Simulation summary

## BaPbS2 (Pm)
PBEsol results
hole effective mass mh* harmonically averaged over directions: 0.367 m_e
isotropic shear modulus μ (Hill approximation): 16.53 GPa
Young's modulus (Voigt–Reuss–Hill average): 43.37 GPa
polycrystalline Poisson's ratio ν (Hill average): 0.312
longitudinal sound velocity vl (polycrystalline): 3.233 km/s

## KInO2 (P63/mmc)
LDA results
mean atomic volume: 13.9 A^3/atom

## NbIr (P4/mmm), +1.6% biaxial strain in the (110) plane
N12 results
lowest ω_opt(Γ) (< 0 if imaginary): 141.3 cm^-1

## Hf3TaN4 (Pmm2, #25), uniaxially strained by +0.75% along [100]
r2SCAN results
unit-cell parameter a: 3.117 Å
lattice constant b: 5.447 Å
cell length c: 5.357 Å
crystal density: 14.10 g cm⁻³
mean NN distance: 2.233 Å
smallest first-neighbour distance of hafnium: 2.242 Å